First-principles data

We ran HSE on a Zr atom (bonded to 7 O at 2.05 to 2.39 Å; 4.7 Å into the amorphous ZrO2 from the interface) in a stack of amorphous ZrO2 on an amorphous Al2O3 substrate (remark: one small model of the interface) and found that its intrinsic-atomic-orbital (IAO) charge of Zr (ground state) is 1.61 e.